DFT results

| formula | space group | case | theory | result |
|---|---|---|---|---|
| BaH5RhSr | #44 | - | vdW-DF-cx | mean electron effective mass 0.66 m_e |
| HfS2Se2Sn | #8 | - | optB88-vdW | volume 25.0 Å³/atom |
| C6H18N8O6S2 | #2 | under biaxial strain of -2.4% in the (001) plane | HSE06+D3 | longest distance from N to its first shell of neighbours 1.022 Å; strain normal to the (001) plane 1.760 % |
| CaF6Mn | #12 | - | DFT-HSE06 | calculated band gap 5.46 eV |